r2SCAN+rVV10 predicts that RbBiZnSe3 (P21/m) has a Zn 3d-band center vs. VBM (occupied states) of -6.38 eV, a number of electrons in occupied 4p states per Se atom of 4.9 and a Se 4p-band center vs. VBM (occupied states) of -1.82 eV. DFT (r2SCAN) predicts that Ba1 Cu1 O6 Te2 (C2/c, No. 15) has an elastic shear modulus of 18.0 GPa, a modulus of elasticity in tension of 47.1 GPa, a lateral contraction ratio ν of 0.31, a ρ of 5.14 g/cm3, a bulk modulus B of 35.7 GPa and a universal anisotropy index A^U of 1.9. r2SCAN+rVV10 gives Ag2 Hg1 Se2 Sn1 Te2 (C2, No. 5) a density-of-states mass of conduction electrons of 0.073 m0, an effective density of states at the conduction band edge at 300 K of 5e+17 cm⁻³, an E_CB2 − E_CB1 of 1.92 eV, an effective mass of a hole (m*h) of 0.68 m0, a valence-band density-of-states effective mass of 1.2 m0 and an effective DOS Nv (T = 300 K) of 3.4e+19 cm⁻³. DFT (r2SCAN) gives Pr2Sn2O7 (Fd-3m) a Vzz(Sn) of 6.20 ×10²¹ V/m² and a (Vxx − Vyy)/Vzz at the Sn site of 0.00.